{"formula": "AgCd2Cu3S4Si2Te4", "sg": "No. 5", "xc": "DFT-HSE06", "calculated band gap [eV]": 1.1}
{"formula": "Cd5Zn2S6Se", "sg": "R3m", "xc": "DFT-HSE06", "calculated band gap [eV]": 2.2}
{"formula": "lithium magnesium beryllium nitride Li2MgBeN2", "sg": "No. 160", "xc": "HSEsol", "calculated band gap [eV]": 3.5}
{"formula": "Sc3As4", "sg": "I-43d", "case": "on the lattice of U3As4", "xc": "HSEsol", "calculated band gap [eV]": 0.0}
{"formula": "Ca2MoO5", "sg": "C2", "xc": "DFT-PBEsol", "calculated band gap [eV]": 2.9}
{"formula": "Ge5N8Si", "sg": "No. 6", "case": "under +1.8% shear between [001] and [010]", "xc": "mBJ", "calculated band gap [eV]": 3.8}
{"formula": "palladium telluride Pd3Te8", "sg": "No. 148", "xc": "DFT-HSE06", "calculated band gap [eV]": 0.0}
{"formula": "CO2", "sg": "No. 205", "xc": "DD-RSH-CAM", "calculated band gap [eV]": 12.7}
{"formula": "intermetallic LaGa6Al", "sg": "No. 123", "case": "+3% [110] uniaxial strain, lateral dimensions fixed", "xc": "DFT-PBEsol", "calculated band gap [eV]": 0.0}
{"formula": "InGaAlSb3", "sg": "Cm", "case": "+3% uniaxial strain along [001]", "xc": "WC", "remark": "doubtful: the gap is so narrow that the bands may be crossed or inverted", "calculated band gap [eV]": 0.1}
{"formula": "β-oxygen (O)", "case": "at 0.5 gigapascals", "xc": "HSE06+D3", "remark": "doubtful: the pseudopotential, basis or grid may have caused an error", "calculated band gap [eV]": 4.1}
{"formula": "V6SnPb", "sg": "Pm-3", "xc": "HISS", "calculated band gap [eV]": 0.0}